DFT results

TASK gives a regular As–As bond with an extra S near the interface of As-terminated In$_{0.5}$Ga$_{0.5}$As(001) capped by Al$_2$O$_3$ (1.2 Å deep in In$_{0.5}$Ga$_{0.5}$As, interface 1, top As-terminated In$_{0.5}$Ga$_{0.5}$As(001)/Al$_2$O$_3$ interface) (remark: one site in one model; a metastable level in HSE06; the same calculation in HSE06 missed its lab check) a transition level above valence band of In0.5Ga0.5As (-1/-2) of 0.47 eV.